formula  space group  system  theory  result
ordered GaTe$_{0.5}$S$_{0.5}$  P6$_3$mc, hexagonal  nanosheet, 2-layer-thick film  HISS+SOC  calculated direct band gap 1.196 eV
Sn$_2$Pb$_3$SeTe$_4$(100) surface  I4/mmm, tetragonal  8.9 Å slab  DFT-HSE06  calculated direct band gap 0.920 eV
ordered PbS$_{0.2}$Te$_{0.8}$(010) surface  C2/m, monoclinic  9.0 Å slab  DFT-PBEsol  calculated direct band gap 0.842 eV
Ag$_2$BaSiSe$_2$Te$_2$  Fmm2, orthorhombic  -  HISS  calculated direct band gap 1.687 eV; harmonic average of the effective mass of holes over crystal directions 0.398 m_0